Calculated properties

| Crystal | Space group | Theory | Result | measured |
|---|---|---|---|---|
| LaCo4B(0001) slab | P6/mmm | r²SCAN | surface formation energy 1.80 J m-2 | - |
| MgFeGaO4 | Imma | r2SCAN+U | shear modulus of elasticity 79 GPa; elastic modulus 207 GPa | - |
| LaFe2Al2B | P4/mmm | r²SCAN | atomic volume 15.9 A^3/atom | - |
| CaMoO3 | Pnma | r2SCAN+U | bulk modulus B 179 GPa | - |
| BaCaNI | R-3m | HSE06 | calculated direct band gap 2.57 eV; calculated band-gap energy (incl. SOC) 2.56 eV | - |
| orthorhombic Bi2SiO5(310) slab | Cmc21 | r2SCAN+rVV10 | E_vac − E_VBM 6.13 eV | - |
| BaCoTeO6 | P312 | r2SCAN+U | bulk modulus B 104 GPa | - |
| La5SbTe5 | C2/m | r2SCAN+rVV10 | ρ 5.98 g/cm^3; decomposition energy ΔEd (compound minus competing phases) 29 meV per atom; cohesive energy (E_coh) 5.11 eV per atom; DOS at EF 0.37 per eV per atom | - |
| Sr2CoN2 | I4/mmm | r²SCAN | atomic volume 18.6 A^3/atom | - |
| Ba5B4TeO14 | P4/mnc | HSE06 | calculated direct band gap 4.73 eV | - |
| Tl3AlF6 | R-3 | HSE06 | calculated direct band gap 5.23 eV | - |
| CHCl3 | Pnma | HSE06 | calculated bandgap 6.23 eV | - |
| Zn3TeSe2 | Cc | HSEsol | calculated bandgap 2.17 eV | - |
| CaSnSe2 | P4/mmm | r2SCAN+rVV10 | ρ 4.98 g/cm^3; decomposition energy ΔEd (compound minus competing phases) 24 meV per atom; cohesive energy (E_coh) 4.15 eV per atom; DOS at EF 0.00 per eV per atom | - |
| α-B2O3 | P3121 | r²SCAN | shear modulus of elasticity 50 GPa; elastic modulus 114 GPa | B2O3 (amorphous): shear modulus = 7 GPa, Young's modulus = 17 GPa |
| TiFeAs | P-62m | r²SCAN | atomic volume 13.9 A^3/atom | - |